Computed values

We ran B3LYP-D4/C-PCM on intermediate IM1 of aqueous-phase Si-N bond hydrolysis facilitated by H$_3$PO$_4$ in the Si3N4 model cluster SiF$_3$-NHSiH$_3$ (3 further explicit waters, etchant at 1 mol/L, associative path; at this point: adduct) and found that its r(Si–N_leaving) is 1.728 Å, its Si–O distance to the incoming group is 1.701 Å and its angle between the newly formed bond and the leaving-group bond is 120 °.

When fluorine incorporated in place of oxygen in an amorphous oxide of In, Ga and Zn in the atomic ratio 4:1:1 (O site with original O–In bond lengths of 2.13, 2.18, 2.26 and 2.32 Å, E$_F$ at the CBM, referenced to ½F$_2$ and ½O$_2$) is calculated with DFT (r2SCAN) (remark: a learned potential made the glass; not checked against measurements; one site in one model; may include the glass's own relaxation), the E$_{form}$, charge state +1 is -1.29 eV.

We ran a collision-limit estimate on ωB97M(2)//PBE0-D3(BJ) on the gas-phase reaction SiCl2(OH)2 → SiCl2(OH) + OH (remark: not checked against measurements) and found that its upper limit of log10 k∞ (k∞ in s⁻¹) at 200 °C is -42.2, its upper limit of log10 k∞ (k∞ in s⁻¹) at 300 °C is -31.6 and its upper limit of log10 k∞ (k∞ in s⁻¹) at 400 °C is -24.1.

We ran harmonic transition-state theory on RPBE//rev-vdW-DF2 on the reaction RhI$_3$(a) → RhI$_2$(a) + I(a) on RhSi(011) in the MnP structure with Si termination (axes b < a < c) and found that its log10(k$_f$/s⁻¹) at 200 °C is 9.7, its log10(k$_f$/s⁻¹) at 300 °C is 10.2, its log10(k$_f$/s⁻¹) at 400 °C is 10.5, its log10(k$_{rev}$/s⁻¹) at 300 °C, per site at unit coverages is 8.5 and its log10 of the reaction probability per incident gas molecule at 300 °C is 0.0.

When the reaction 3 MoO2I2(g) → Mo(s) + 2 MoOI3(g) + 2 O2(g) is calculated with CCSD(T) with measured sublimation enthalpies, the ΔH_298K for the reaction is 9.09 eV.

We ran ωB97M-V//ωB97X-D3(BJ) on the gas-phase dissociative electron attachment e⁻ + GeH(OH)3 → Ge(OH)3 + H⁻ (remark: not checked against measurements) and found that its thermochemical threshold at 0 K is 2.71 eV.

We ran DFT (r2SCAN) on an O atom (bonded to 2 Ga and 1 Zn; 3.85 Å from the defect) at an O vacancy holding one H (charge -1; as H on metal; the missing O was bonded to 1 In, 1 Ga and 1 Zn; nearest metals Zn at 1.8 Å, In at 2.4 Å, Ga at 2.8 Å, In at 2.9 Å and Zn at 3.0 Å) in amorphous InGaZnO4 of low density (5.53 g/cm³) (remark: not checked against measurements; a learned potential made the glass; metals trap two of the electrons, and in HSE06 such forms are almost never as stable as charge +1; includes a lasting rearrangement of the glass; without the cell's charged background, about 0.2 eV higher per unit of positive charge; with the core hole its sign may differ) and found that its O 1s XPS binding energy shift (initial-state approximation) referenced to the mean of all O sites in the defect-free film is 0.18 eV and its initial-state O 1s core-level binding energy shift relative to the same atom in the defect-free structure is -0.03 eV.

We ran transition-state theory on rev-vdW-DF2//r²SCAN+rVV10 on H2 adsorbed on methylated amorphous SiO2 (a model of SiOCH), with 2.8 Si-CH3 and 1.4 OH per nm², carrying the product of O-H* + RuCp2 → O-Ru(C5H5)* + CpH (1.45 nm² cell, gas at 10 Pa) (remark: not checked against measurements; one patch of a glass that a learned potential made; the slab may have a lower form) and found that its log10 θ$_{mol}$,eq (fractional, non-reactive) at 250 °C is -7.3.

We ran rev-vdW-DF2//r²SCAN+rVV10 on the removal of one surface atom as PF3(g) on initially bare InP(110), after adsorbing 5.4 F per nm² (1.47 nm² cell) (remark: not checked against measurements; a rebuilt layer, which a real surface needn't reach; an upper bound) and found that its lowest removal energy found among the sites, with any ligands supplied by the surface is 2.69 eV.

When an Al atom (bonded to 4 O at 1.72 to 1.81 Å; 4.6 Å into the amorphous Al2O3 from the interface at the Ga face (0001) of GaN) in a stack of Al2O3 on GaN(0001) is calculated with PBEsol ΔSCF on HSE06 geometries (remark: atoms' shifts narrowly missed their lab check; one small model of the interface; the glass has partly ordered; the frozen core made Al's shifts 12% off in test molecules), the ΔBE(Al 2p) vs. the amorphous Al$_2$O$_3$ interior mean is -0.18 eV, the initial-state contribution to the Al 2p core-level shift relative to the mean line inside the amorphous Al$_2$O$_3$ is -0.17 eV and the ΔBE(Al 2p) from final-state screening (vs. a-Al$_2$O$_3$ interior average) is -0.01 eV.

We ran B2GP-PLYP-D3(BJ)//ωB97X-D3(BJ) on dissociative electron attachment to gas-phase YI$_3$ yielding I⁻ and YI$_2$ (remark: not checked against measurements) and found that its thermochemical threshold at 0 K is 0.93 eV.

We ran PBE0-D3(BJ)//ωB97X-D3(BJ) on the gas-phase dissociative electron attachment e⁻ + WO2(OiPr)2 → WO2(OiPr) + OiPr⁻ (remark: not checked against measurements) and found that its thermochemical threshold at 0 K is 3.04 eV.

We ran r²SCAN+rVV10 on one Hf adatom on free-standing monolayer h-BN with a four-atom hole (one N and its three neighbours) whose 6 rim atoms each carry one H (as adsorbed, periodic sheet model with 74 atoms) and found that its energy of the highest occupied state referenced to the atom-side vacuum level is -3.83 eV and its ε$_{LUMO}$ relative to E$_{vac}$ on the atom's side is -2.37 eV.

We ran rev-vdW-DF2//r²SCAN+rVV10 on the reaction PH2* → PH* + H* (decomposition of an adsorbed fragment; the group's H moves to a surface Si atom that is two bonds from its site, and its P atom bonds to a surface Si atom that is two bonds from its site) at the two atoms of one dimer (Si-PH2 and Si-H) on otherwise bare Si(001)-(2×1) (2.36 nm² supercell) (remark: r2SCAN+rVV10 missed its lab check on barriers; a bare dimer is flat rather than buckled in some state; a spin crossing wasn't calculated; its electronic state is in doubt) and found that its reverse activation energy is 1.31 eV.

We ran r²SCAN+rVV10 on Bi_6/m-HfO$_2$($\bar{1}$11) (clean surface) (lowest in energy among the heaped or upright isomers) and found that its r$_{min}$(Bi-Bi) within the cluster is 2.94 Å, its min. distance to a surface oxygen atom is 2.22 Å, its net Bader charge of the cluster is 0.25 e, its Hirshfeld net spin population N↑ − N↓ of the cluster is 0.0 μ_B and its cluster–substrate binding energy excluding the relaxation of the detached cluster (positive = bound) is 2.45 eV.

We ran ωB97X-D3(BJ) on the metathesis reaction InCl$_3$ + SiH$_2$Cl$_2$ → InHCl$_2$ + SiHCl$_3$ in the gas phase and found that its distance between the newly bonded In and H atoms in the first product is 1.69 Å, its Mayer bond index for the In-H bond formed in the first product is 0.95, its Hirshfeld atomic charge of indium in product 1 is 0.62 e, its length of the newly formed Si–Cl bond in the second product is 2.03 Å, its Mayer bond order (MBO) of the newly formed Si–Cl bond in the second product is 1.22 and its charge on the silicon centre in the second product by Hirshfeld partitioning is 0.35 e.